At the r²SCAN+SOC level, $\mathrm{Ta_{Hf}}$ (next to 3 N) in Zr$_{3}$Hf$_{3}$CN$_{3}$ (Cm) (sublattice concentration 1/9) shows an average DOS within approximately ±0.4 eV of the Fermi level of 0.412 states/eV per atom.
At the HSE06 level, a (010)-oriented surface of iridium monoboride (IrB) (Pnma) (7.7 Å thick layer) shows an average DOS within approximately ±0.4 eV of the Fermi level of 0.161 states/eV per atom.
According to r²SCAN+SOC, Ba substituting for La (14-fold site) in La5AgPb3 (P63/mcm) (1 in 20) has an average DOS within approximately ±0.4 eV of the Fermi level of 0.908 states/eV per atom.
At the optB88-vdW level, BiZnTi$_{6}$ (P$\bar{6}$m2) (remark: doubtful: the average over energy may be far from the value at the Fermi level itself, and can even change the other way) shows an average DOS within approximately ±0.4 eV of the Fermi level of 1.237 states/eV per atom.
At the r2SCAN level, WAu19Sn4 (R3) shows an average DOS within approximately ±0.4 eV of the Fermi level of 0.349 states/eV per atom.
According to HSE06, neutral $\mathrm{H_{i}}$ in GaIr$_{2}$Ca$_{2}$Si (P4mm) (24-atom supercell) has an average DOS within approximately ±0.4 eV of the Fermi level of 0.274 states/eV per atom.
At the vdW-DF-C09 level, hexagonal titanium diboride shows an average DOS within approximately ±0.4 eV of the Fermi level of 0.141 states/eV per atom.
According to r2SCAN, InCuO$_{3}$ (R3m) has an average DOS within approximately ±0.4 eV of the Fermi level of 0.356 states/eV per atom.
At the r²SCAN+SOC level, Al$_{4}$Ru$_{5}$Ti (P4/mmm) shows an average DOS within approximately ±0.4 eV of the Fermi level of 0.635 states/eV per atom.
According to r²SCAN+D3(BJ), a Nb dopant on a W site (Nb_W) (site 2 of 2) in W₂TiMoSe₈ (Cm, no. 8) (on 1 of 4 sublattice sites) has an average DOS within approximately ±0.4 eV of the Fermi level of 0.436 states/eV per atom.
At the r2SCAN level, Hf$_{3}$Si$_{2}$ (P4/mbm) shows an average DOS within approximately ±0.4 eV of the Fermi level of 0.619 states/eV per atom.
According to HISS, a neutral Ag vacancy (site 1 of 3) in Ag3In (C2/m) (32-atom cell) has an average DOS within approximately ±0.4 eV of the Fermi level of 0.273 states/eV per atom.
At the MS0 level, a neutral Mo-on-Ni antisite in MoPtNi4 (F-43m) (24-atom cell) shows an average DOS within approximately ±0.4 eV of the Fermi level of 0.926 states/eV per atom.
According to PBEsol, Rh$_{6}$Ti$_{9}$Ta (Cmmm) (closely spaced dopants) has an average DOS within approximately ±0.4 eV of the Fermi level of 0.903 states/eV per atom.
At the PBEsol level, $\mathrm{Ga_{Al}}$ in Al$_{2}$Pt$_{4}$LaMg (R$\bar{3}$m) (sublattice concentration 1/8) shows an average DOS within approximately ±0.4 eV of the Fermi level of 0.383 states/eV per atom.
According to PBEsol, neutral $\mathrm{Vac_{Mg}}$ in YMg$_{3}$ (Pm$\bar{3}$m) (32-atom supercell) has an average DOS within approximately ±0.4 eV of the Fermi level of 0.822 states/eV per atom.
According to HSE06, MoNi$_{2}$Ge$_{3}$ (Pmc2$_{1}$) has an average DOS within approximately ±0.4 eV of the Fermi level of 0.201 states/eV per atom.
At the vdW-DF2 level, $\mathrm{Ga_{Zn}}$ in In$_{3}$Zn$_{2}$La$_{2}$ (P2$_{1}$/m) (sublattice concentration 1/8) shows an average DOS within approximately ±0.4 eV of the Fermi level of 0.493 states/eV per atom.
At the WC level, Cd substituting for Y in Y2BiO2 (I4/mmm) (25% Cd) shows an average DOS within approximately ±0.4 eV of the Fermi level of 0.237 states/eV per atom.
According to HSE06, neutral $\mathrm{Vac_{Mg}}$ (next to 4 Ag, 8 Mg and 2 Zn) in ordered Mg$_{2.5}$Zn$_{0.5}$Ag (Pbam) (32-atom supercell) has an average DOS within approximately ±0.4 eV of the Fermi level of 0.261 states/eV per atom.
At the mBEEF level, Sc substituting for La in La2BiO2 (I4/mmm) (1 in 10) shows an average DOS within approximately ±0.4 eV of the Fermi level of 0.166 states/eV per atom.
At the PBEsol level, AlZn$_{3}$Sc$_{4}$ (R$\bar{3}$m) shows an average DOS within approximately ±0.4 eV of the Fermi level of 0.754 states/eV per atom.
According to PBEsol, $\mathrm{Sb_{Sn}}$ in SnTi$_{2}$ (P6$_{3}$/mmc) (Sb doping level: 25%) has an average DOS within approximately ±0.4 eV of the Fermi level of 0.986 states/eV per atom.
According to HSE06, $\mathrm{Au_{W}}$ in omega-tungsten diboride (Au doping level: 6.25%) has an average DOS within approximately ±0.4 eV of the Fermi level of 0.208 states/eV per atom.